amorphous Al86Zr14 oxide; r2SCAN with HSE06's shift (remark: a learned potential made the glass); computed Tauc gap 5.555 eV; n(633 nm) 1.785
B₁₃Co₉Fe₇₈ amorphous alloy; r2SCAN (remark: a learned potential made the glass; some cells are partly ordered); phonon heat capacity Cv(500 K) in the harmonic approximation 0.472 J/(g K); phonon heat capacity Cv(600 K) in the harmonic approximation 0.479 J/(g K)
amorphous Sn49In34Mg17 oxide; r2SCAN+rVV10 (remark: a learned potential made the glass; this method failed its lab check; its conductivities tend to be low); AF thermal conductivity at 300 K 0.779 W/(m K); thermal diffusivity (300 K) 0.316 mm²/s
amorphous Ta47Ti35La18 oxide; r2SCAN with HSE06's shift (remark: a learned potential made the glass); computed Tauc gap 4.335 eV; n(633 nm) 2.162